First-principles data

Calculations on neutral phosphorus on the zinc site in cubic BaZn3P3 (space group Pm-3n) (28-atom cell, from the pure elements) with r2SCAN+SOC yield a formation energy of 0.60 eV.